First-principles data

Calculations on triniobium aluminide (#63) with r2SCAN yield a net magnetization of 0.0 μB/atom. With PBEsol, we obtain for Hf₂GaN (#194) a formation energy from the elements of -1.2 eV atom⁻¹.